DFT results

Tl3SCl in C2/m / r2SCAN+rVV10 (remark: without LO-TO splitting) / ω_max(Γ) 200 1/cm
In3Ga2As4P in R3m / PET-OMAD-S (machine-learned potential) / bulk modulus 59 GPa
CdCu₂Se₂SnTe₂ in Fmm2 / DFT-HSE06 (remark: doubtful) / theoretical band-gap energy 0.53 eV
Ba₂HfO₆Zr in P4/mmm / GW (G₀W₀@PBEsol) / theoretical band-gap energy 4.91 eV
Hf₂In₂N in R3̄m, at p = 4 GPa / DFT-PBEsol / theoretical band-gap energy 0.00 eV
CdPbSe₂ in P4/mmm / DFT (LDA) (remark: doubtful: it includes the strain energy of another functional's geometry) / energy of mixing ΔE_mix (reference states: PbSe and CdSe, both in space group Fm3̄m) 56.66 meV atom⁻¹
Ag₂CuW in I4/mmm / DFT-PBEsol (remark: without LO-TO splitting) / ω_max(Γ) 200 1/cm
MoNb₄V in P3̄m1 / DFT-PBEsol (remark: without LO-TO splitting) / ω_max(Γ) 246 1/cm